Computed values

Within DFT-PBEsol, the band of the symmetric C-H stretch of CH3 bonded to N (2 modes per cell) at the reacting site before the step O-H* + (O)2Hf(C5H5)(NMe2)* → (O)3Hf(C5H5)* + HNMe2 (earlier: HfCp(NMe2)3 binds at O-H and loses NMe2 as HNMe2, then the grafted group loses NMe2 as HNMe2 to another O-H) on amorphous SiO2 with 4.1 OH per nm² (1.5 nm² cell) (remark: not checked against measurements; one small patch, and a learned potential made the glass) is found to have an infrared band strength per cell for out-of-plane polarisation of 2.2 km/mol.